First-principles data

dissociation of adsorbed HCOOH into adsorbed COOH and H on O-precovered Ru(10-15) (8.9 O atoms per nm²), supercell area of 1.35 nm² / optB88-vdW//rev-vdW-DF2 (remark: the same calculation in rev-vdW-DF2 missed its lab check on clean surfaces' barriers; the layer rearranges into a higher form than its reference, and a lower one may exist; the search may have missed a lower arrangement of the layer) / reaction barrier measured from the adsorbed reactant 1.06 eV / activation barrier for the back reaction starting from separately adsorbed products 0.63 eV
the reaction cyclo[CH2CHCHCHCHCHCHCH]* → cyclo[CCHCH2CHCHCHCHCH]* + H* on Rh(100) / rev-vdW-DF2 (remark: this method missed its lab check) / reaction barrier measured from the adsorbed reactant 0.68 eV
IrCl(CO)3* → Ir(CO)3* + Cl* on Ir(111) precovered with 6.8 Cl/nm², supercell area of 1.03 nm² / rev-vdW-DF2 (remark: this method missed its lab check on clean surfaces' barriers; the barrier may be too high, as the path starts above the reactants' lowest state; the saddle has no imaginary mode on a rigid slab) / reaction barrier measured from the adsorbed reactant 0.57 eV / ETS − E(gas-phase reactant) -1.15 eV / TS energy shift, covered minus clean surface, gas-referenced 2.04 eV